r²SCAN run on LiVO2(OH)2 [Fdd2, No. 43] finished: self-trapping energy E_ST for electrons = 1.49 eV, self-trapped electron level depth = 3.10 eV, depth of the self-trapped electron level on V = 3.10 eV
r²SCAN run on MgWO4·2H2O [P21/c, No. 14] finished: self-trapping energy E_ST for electrons = 1.13 eV, self-trapped electron level depth = 2.44 eV, depth of the self-trapped electron level on W = 2.44 eV
r2SCAN+rVV10 run on TlSnF7 [P21, No. 4] (remark: no self-trapped carrier was found) finished: self-trapping energy E_ST for electrons = 0.00 eV
r²SCAN run on CsMoO2(PO4) [Fddd] finished: self-trapping energy E_ST for electrons = 0.84 eV, self-trapped electron level depth = 1.79 eV, depth of the self-trapped electron level on Mo = 1.79 eV
r²SCAN run on NaCaVO4 [Cmcm, No. 63] finished: self-trapping energy E_ST for electrons = 0.87 eV, self-trapped electron level depth = 1.99 eV
r²SCAN run on tetragonal barium tungstate finished: self-trapping energy E_ST for electrons = 1.01 eV, self-trapped electron level depth = 2.49 eV, depth of the self-trapped electron level on W = 2.49 eV
r²SCAN run on NaVO2(OH)2 [Fdd2, No. 43] finished: self-trapping energy E_ST for electrons = 1.35 eV, self-trapped electron level depth = 3.60 eV, depth of the self-trapped electron level on V = 3.60 eV
r²SCAN run on Li3VO4 [Pmn21] finished: self-trapping energy E_ST for electrons = 0.94 eV, self-trapped electron level depth = 1.98 eV, depth of the self-trapped electron level on V = 1.98 eV